Computed values

r²SCAN predicts that the Hf/BAs(110) interface has an interface energy of -1.19 J m-2.
r²SCAN gives the PtGa₂/BeTe(110) interface an interface energy of 1.00 J m-2.
r²SCAN predicts that the W/InGaAs₂(001) interface has an interface energy of 2.02 J m-2.
r²SCAN gives the Ca₅Ge₃/SiGe(100) interface an interface energy of 0.158 J m-2.